{"compound": "BiScTe3", "space_group": "R3m", "system": "N_Te center, at (0, 0, 0.82), Wyckoff 3a", "method": "r2SCAN+rVV10 with HSE06 band edges", "E(0/-) - E_VBM [eV]": 0.01, "E_CBM - E(0/-) [eV]": 1.28}
{"compound": "MoO3-II", "space_group": "P21/m", "system": "interstitial O", "method": "r2SCAN+rVV10 with HSE06 band edges", "N_unpaired (q = +1)": 1, "N_unpaired (q = 0)": 0.00, "N_unpaired (q = -2)": 0.00}